First-principles data

Task: estimate the HSE06 result for substitutional In on the Ge site (InGe) in Mg2YCu2Ge2 [R-3m] (1-in-8 replacement) (remark: doubtful: it includes the strain energy of another functional's geometry).
Answer: substitution energy E_sub 0.88 eV

Q: What does PET-OMat-S (machine-learned potential) give for Ga substituting for In in Sc2InSe [R-3m] (1 in 7)?
A: The substitution energy E_sub is -0.14 eV.

Q: What does PET-OMAD-S (machine-learned potential) give for substitutional Si on the C site (Si_{C}) in V3GaC [Cmcm] (1-in-6 replacement)?
A: The substitution energy E_sub is 3.31 eV.

Q: What does PBEsol give for substitutional Zn on the Al site (ZnAl) in AuCu2AlS4 [I-42m] (1-in-4 replacement)?
A: The substitution energy E_sub is 1.46 eV.